Calculated properties

- CsB3H8 (space group Cmcm): r²SCAN mean Bader charge (Cs) 0.89 e, mean Bader charge (B) 1.37 e, mean Bader charge (H) -0.62 e
- Tl4BiF7 (space group C2/m): r²SCAN+rVV10 energy above hull 84 meV/atom, cohesive energy 3.59 eV/atom, density 7.87 g/cm³, formation energy with spin-orbit coupling -1.967 eV/atom
- Co3(AsO4)2 (space group P21/c): r²SCAN+U shifted to the HSE06 gap onset of direct absorption at 1 per μm 4.24 eV, calculated onset above band gap 0.68 eV, onset of direct absorption at 10 per μm 5.15 eV, direct absorption at 589 nm 0.00 per μm, efficiency of an ideal solar cell 0.5 μm thick by direct absorption 0.1 %
- Sr4Pd4O11 (space group P1): r²SCAN elastic constant (C11) 170 GPa, elastic constant (C12) 114 GPa, elastic constant (C13) 84.9 GPa, elastic constant (C22) 183 GPa, elastic constant (C23) 113 GPa, elastic constant (C33) 261 GPa
- Nb2RhPd (space group P4/mmm): r²SCAN bulk modulus 218 GPa
- Fr2Cd2Te2S (space group C2/m): r²SCAN+rVV10 energy above hull 11 meV/atom, density 5.99 g/cm³, formation energy with spin-orbit coupling -0.968 eV/atom
- ScMg2Zr (space group P4mm): r²SCAN electrons per atom (filled shells, Sc 3d) 1.9, band centre from the Fermi level (filled shells, Sc 3d) -0.90 eV, electrons per atom (filled shells, Zr 4d) 3.4, band centre from the Fermi level (filled shells, Zr 4d) -1.05 eV
- Y8As3PSe4 (space group R-3m): r²SCAN unscreened plasma energy of free electrons 4.45 eV, least unscreened plasma energy over polarisations 4.01 eV, lowest plasmon 1.73 eV, width of clear window above plasmon 0.40 eV, sunlight absorbed by an opaque piece 54 %, daylight through a 10 nm film 77 %
- RuPdIn2 (space group P4/mmm): r²SCAN volume 16.9 Å³/atom
- RbNa2Au3As2 (space group R-3m): r²SCAN+rVV10 shifted to the HSE06 gap refractive index at 589 nm (across c) 3.82, refractive index at 589 nm (along c) 4.33
- Cs2BeI5 (space group Cm): r²SCAN+rVV10 field gradient Vzz (Cs) 3.24 ×10²¹ V/m², field gradient's asymmetry (Cs) 0.71, quadrupole coupling size (Cs) 0.269 MHz, highest NQR line (Cs) 0.055 MHz, field gradient Vzz (Be) 0.29 ×10²¹ V/m², field gradient's asymmetry (Be) 0.39
- AuHfN (space group Pmmn): r²SCAN permittivity at 633 nm (ε1) -0.52, permittivity at 633 nm (ε2) 5.6